We ran r2SCAN on Cu3InO6 (No. 12) and found that its modulus of rigidity (G) is 44 GPa and its Young's modulus is 113 GPa.
When La3Pd6Al2 (No. 229) is calculated with r2SCAN, the modulus of rigidity (G) is 37 GPa and the Young's modulus is 97 GPa.
When RbBiCl4 (No. 13) is calculated with r²SCAN+rVV10, the modulus of rigidity (G) is 7 GPa and the Young's modulus is 18 GPa.
When O'3-NaNiO2 (No. 12) is calculated with r²SCAN+U, the modulus of rigidity (G) is 81 GPa and the Young's modulus is 199 GPa.
When ZnAlSbTe (No. 160) is calculated with r²SCAN+rVV10, the modulus of rigidity (G) is 28 GPa and the Young's modulus is 72 GPa.
When Ni4Nb2O9 (No. 60) is calculated with r2SCAN, the modulus of rigidity (G) is 75 GPa and the Young's modulus is 199 GPa.
We ran r2SCAN on Ag8Zn4In (No. 215) and found that its modulus of rigidity (G) is 23 GPa and its Young's modulus is 64 GPa.
When MgSi (No. 11) is calculated with PBEsol, the modulus of rigidity (G) is 31 GPa and the Young's modulus is 79 GPa.